First-principles data

formula  symmetry  system  theory  remark  result  observed
Au-Al compound Au2Al  -  slab model of the (110) surface, around 10 angstroms thick, outermost gold swapped out for copper  r²SCAN  -  density of states within about 0.2 eV of the Fermi energy 0.254 states/eV per atom  -
Al2Ge2O7 (0 1 0)  P21/c  slab thickness = 9.6 Å  PBEsol  -  specific surface energy 1.10 J/m^2  -
InS  Pnnm  Te substituting for In, 1 in 16  HSE06  -  calculated widest band gap in the vicinity of the Fermi level 1.360 eV; calculated energy of the lowest unoccupied state relative to the highest occupied state 0.000 eV  undoped InS (β, orthorhombic, Pnnm): band gap = 2.07 eV (indirect)
ordered Cd0.25Zn0.75Te  P-4m2  neutral Zn antisite on the Cd site (Zn_Cd), 32-site supercell  r2SCAN+D4  -  calculated widest band gap in the vicinity of the Fermi level 1.586 eV; calculated energy of the lowest unoccupied state relative to the highest occupied state 1.586 eV  -
Lu-Cu-Al compound LuCuAl  P-62m  (10-10)-oriented surface, slab thickness = 12.1 Å  HSE06  doubtful: it includes the strain energy of another functional's geometry  specific surface energy 1.64 J/m^2  -
NiAs-type MgTe (11-20)  P63/mmc  slab thickness = 12.5 Å  HSE12s  -  calculated energy gap 2.28 eV  bulk MgTe (zincblende, F-43m): band gap = 3.4 eV (direct, low temperature)
Ba-Pt-In compound BaPtIn2  Cmcm  (0 0 1)-oriented surface, slab thickness = 12.0 Å  PBEsol  -  WF 3.75 eV  -
francium cadmium iodide FrCdI3  C2/m  (0 0 1)-oriented surface, slab thickness = 12.2 Å  mBEEF  -  calculated energy gap 3.76 eV  -